First-principles data

compound & space group & system & theory & remark & result & expt. \\
\hline
ordered Zn$_{1.5}$Cd$_{0.5}$GaNO$_{2}$ & P1, No. 1 & - & DFT-PBEsol & - & direction-averaged hole mass m$_{h}$ (harmonic mean) 0.439 m_e & - \\
YAgPb & P6$_{3}$/mmc, No. 194 & - & r2SCAN+rVV10 & - & E$_{form}$ -0.47 eV/atom & - \\
Li$_{7}$TaO$_{6}$ & R3, No. 146 & - & DFT-HSE06 & - & unit-cell edge length a 5.515 Å; c lattice constant 14.57 Å; density 4.226 g/cc; average nearest-neighbour interatomic distance 1.917 Å; minimum first-shell distance around Li 1.856 Å; first-shell Li bond distance (max.) 2.065 Å & - \\
AgRhSe$_{2}$ & R-3m, No. 166 & - & DFT-r2SCAN & - & V/N 19.4 A^3/atom & - \\
Mn$_{2}$B$_{3}$ & Cmcm, No. 63 & spin-paired calculation & HSE12s & doubtful: it includes the strain energy of another functional's geometry & E − E$_{FM}$ (FM-initialized reference) 1963 meV per Mn atom & - \\
RuPd$_{3}$ & Pm-3m, No. 221 & - & LAK & - & DOS within ~0.2 eV of E$_{F}$ 1.557 states/eV per atom & - \\
YAg2Ga2 & I4/mmm & - & DFT (LDA) & - & E$_{form}$ -0.32 eV/atom & - \\
CuGaSiTe$_{4}$ & I-4, No. 82 & - & DFT-r2SCAN & - & theoretical smallest direct gap 1.565 eV & - \\
GaAl4N2As3 & I-4m2 & at 3 GPa & HISS & - & theoretical band gap 0.34 eV & - \\
MgO & Pm-3m & at 8 GPa & HSE06+BSE & - & refractive index at λ = 589 nm from the Bethe–Salpeter equation 1.930 & MgO (Fm-3m) at ambient pressure: refractive index = 1.736 (mean index) \\
Ca$_{3}$Au$_{2}$AgTl$_{3}$ & P-62m, No. 189 & -1.5% (0001) biaxial strain & TM & doubtful & DOS within ~0.2 eV of E$_{F}$ 0.564 states/eV per atom & - \\
La$_{2}$AuAgSi$_{2}$ & P-6m2, No. 187 & - & SevenNet-0 (machine-learned potential) & - & bulk modulus K 76 GPa & - \\